Simulation summary

Compound; Space group; System; Functional; Remark; Fermi contact hyperfine coupling a_iso of ¹⁷O [MHz]; Anisotropic ¹⁷O hyperfine coupling constant b (A∥ = a + 2b) [MHz]; e²qQ/h for ¹⁷O [MHz]; Asymmetry of the EFG tensor; net unpaired spin inside the atomic Voronoi polyhedron [electrons]; net s-electron spin within the atom's projector augmented-wave sphere [electrons]
low quartz (silicon dioxide); -; aluminum-copper pair (Al_Si–Cu_i), charge -1, spin 1/2, about C2 symmetry, nucleus: O with 2 Si at 1.61 to 1.62 Å, 3.36 Å from the atom with the most spin, mean of 2 alike; HSE06 hybrid DFT; this charge is never the stable one; -6.14; -0.70; -5.53; 0.12; 0.010; 0.001
monoclinic HfO2; P21/c; W on Hf's site, charge -1, spin 3/2, about C1 symmetry, nucleus: O with 2 Hf at 2.03 to 2.11 Å and 1 W at 2.11 Å, 2.11 Å from the atom with the most spin; HSE06 hybrid DFT; -; 2.45; 1.34; -2.20; 0.54; 0.086; -0.001